First-principles data

Si(111), with one H on each top Si atom, after adsorbing 3.5 HCl per nm², removal of one surface atom as SiCl2(g), 1.15 nm² cell by RPBE//r2SCAN+rVV10 (remark: not checked against measurements; a rebuilt layer, which a real surface needn't reach; an upper bound) -> E_rem, lowest value among the sites found, any ligands sourced from the surface 1.00 eV